First-principles data

When a neutral Ag vacancy in AgCuAl2O4 (P-6m2) (32-atom cell, from the pure elements) is calculated with PBE+D3 (remark: doubtful: it includes the strain energy of another functional's geometry), the defect formation energy is 1.04 eV.
When a neutral Cs vacancy in CsK3IBr3 (Pm-3m) (32-atom cell, from the pure elements) is calculated with PET-OMat-S (machine-learned potential), the defect formation energy is 3.14 eV.
We ran DFT-PBEsol on a neutral vacant nitrogen site in In$_3$NPAs (P3m1, No. 156) (24-atom supercell, referenced to the pure elements) and found that its defect formation energy is 0.08 eV.
We ran DFT-PBEsol on a neutral Zr vacancy (next to 6 N) in Hf3Zr3CN5 (P2/m) (24-atom cell, from the pure elements) and found that its defect formation energy is 3.18 eV.
We ran DFT-PBE on a neutral P-on-Nb antisite in NbP (I41md) (36-atom cell, Nb-rich) and found that its defect formation energy is 6.19 eV.
When a neutral vacant tin site (next to 4 Si) in ordered Sn$_{0.3}$Ge$_{0.3}$Si$_{0.4}$ (Cm, No. 8) (30-atom supercell, referenced to the pure elements) is calculated with DFT-PBE (remark: doubtful: it includes the strain energy of another functional's geometry), the defect formation energy is 0.25 eV.
When a neutral vacant arsenic site (site 4 of 5) in Ga$_5$Al$_2$P$_2$As$_5$ (Cm, No. 8) (42-atom supercell, referenced to the pure elements) is calculated with SevenNet-l3i5 (machine-learned potential), the defect formation energy is 2.60 eV.
We ran DFT-PBE on a neutral missing platinum atom in vacancy-ordered double perovskite rubidium hexachloroplatinate(IV) (36-atom cell, μ$_{i}$ = μ$_{i}$(pure element)) and found that its defect formation energy is 5.67 eV.
We ran DFT-PBE on a neutral Ca vacancy in CaF2 (Pnma) (24-atom cell, F-rich) (remark: doubtful: it includes the strain energy of another functional's geometry) and found that its defect formation energy is 1.39 eV.
When a neutral vacant carbon site (next to 3 Si and 1 Ta) in TaNbSi$_2$C$_4$ (P3m1, No. 156) (32-atom supercell, referenced to the pure elements) is calculated with DFT-r2SCAN, the defect formation energy is 2.28 eV.
When a neutral vacant bismuth site in Rb$_2$Mg$_2$SbBi (P4mm, No. 99) (24-atom supercell, referenced to the pure elements) is calculated with PET-OMAD-S (machine-learned potential), the defect formation energy is 2.58 eV.
When a neutral vacant oxygen site (next to 2 Ta) in TaNbO$_5$ (Pm, No. 6) (28-atom supercell, referenced to the pure elements) is calculated with DFT-r2SCAN, the defect formation energy is 5.68 eV.
When a neutral P-on-Lu antisite in zircon-type LuPO4 (I41/amd) (36-atom cell, from the pure elements) is calculated with DFT-PBE (remark: doubtful: it includes the strain energy of another functional's geometry), the defect formation energy is 9.22 eV.
We ran optB86b-vdW on a neutral Mg interstitial in Mg3Sb2 (P-3m1) (under -1.5% of biaxial strain in the (0001) plane, 45-atom cell, Mg-rich) (remark: doubtful: it includes the strain energy of another functional's geometry) and found that its defect formation energy is 1.35 eV.
When a neutral P vacancy in Al2AsP (P-4m2) (32-atom cell, from the pure elements) is calculated with revPBE (remark: doubtful: it includes the strain energy of another functional's geometry), the defect formation energy is 4.22 eV.
We ran MACE-MPA-0 (machine-learned potential) on a neutral H interstitial in W2SSeTe2 (P3m1) (24-atom cell, from the pure elements) (remark: doubtful: it includes the strain energy of another functional's geometry) and found that its defect formation energy is 0.50 eV.